Simulation summary

Sc₂HfInC (P4/mmm) by r2SCAN => states at the Fermi level 0.39 per eV per atom
Sr₃LaAs₃ (P2₁3) by r2SCAN+rVV10 => formation energy -1.51 eV/atom